1. Ba3CaCu in Pm-3m, No. 221: DFT-r2SCAN volume-normalized absorption cross section of a small nanosphere in water (400–700 nm) 59 μm²/μm³, volume-normalized absorption cross section of a small nanosphere in water (700–1350 nm) 5.9 μm²/μm³
2. Ca2RuAuN in P4/mmm, No. 123: DFT-r2SCAN volume-normalized absorption cross section of a small nanosphere in water (400–700 nm) 34 μm²/μm³, volume-normalized absorption cross section of a small nanosphere in water (700–1350 nm) 5.4 μm²/μm³
3. TaCoAl2 in P4/mmm, No. 123: DFT-r2SCAN volume-normalized absorption cross section of a small nanosphere in water (400–700 nm) 15 μm²/μm³, volume-normalized absorption cross section of a small nanosphere in water (700–1350 nm) 5.3 μm²/μm³
4. ScZn11Ge in C2/m, No. 12: DFT-r2SCAN volume-normalized absorption cross section of a small nanosphere in water (400–700 nm) 7.6 μm²/μm³, volume-normalized absorption cross section of a small nanosphere in water (700–1350 nm) 2.9 μm²/μm³